First-principles data

Crystal, Space group, Case, Method, Remark, Result
VNbCrO6, P-421m, -, r2SCAN+U, -, largest atom-resolved magnetic moment 2.41 Bohr magnetons; saturation magnetic polarisation J_s 0.49 T; energy advantage of parallel spin alignment over the best alternative arrangement 6 meV per magnetic atom
GaFe, P4/mmm, -, r2SCAN meta-GGA, -, net magnetic moment μ 0.00 Bohr magnetons per atom
Cd3Mg2S5, Cmc21, -, r2SCAN+rVV10, -, enthalpy of formation -1.13 eV atom⁻¹
Al2CuSbO6, C2/m, -, r2SCAN+rVV10, -, enthalpy of formation -2.16 eV atom⁻¹
BiYS3, C2/m, spin-unpolarized, r2SCAN+rVV10, -, calculated bandgap 0.24 eV
Au2PtO5, P21/m, -, r2SCAN meta-GGA, -, crystal density 10.27 g/cm^3; formation energy ΔE_cp relative to the most competing phases 85 meV/atom; E_coh per atom 3.58 eV atom⁻¹
Zn3Ti2Si, C2/m, -, r2SCAN meta-GGA, the magnetic order is undecided, net magnetic moment μ 0.00 Bohr magnetons per atom
BeSiO3, R-3c, -, r2SCAN meta-GGA, -, crystal density 3.88 g/cm^3; formation energy ΔE_cp relative to the most competing phases 268 meV/atom; E_coh per atom 6.14 eV atom⁻¹